{"compound": "PdCuS2", "space_group": "Pmna", "system": "lattice fixed to that of PtCuS2", "method": "PBEsol+DMFT", "calculated band gap [eV]": 0.00}
{"compound": "BaSr4Mg", "space_group": "P4/mmm", "method": "r2SCAN", "calculated band gap [eV]": 0.00}
{"compound": "YHgGa2Al", "space_group": "F222", "method": "HSE06", "calculated band gap [eV]": 0.00}
{"compound": "Sc3Zn2Al", "space_group": "P-3m1", "method": "LDA", "calculated band gap [eV]": 0.00}
{"compound": "BaSrPdAg", "space_group": "Amm2", "method": "HSE03", "calculated band gap [eV]": 0.00}
{"compound": "BaAlZn2", "space_group": "Fm-3m", "method": "HSE12s", "calculated band gap [eV]": 0.00}
{"compound": "TiPt2Ni", "space_group": "I4/mmm", "method": "HISS", "calculated band gap [eV]": 0.00}
{"compound": "BaCu2BP", "space_group": "I4mm", "method": "OFR2", "calculated band gap [eV]": 0.00}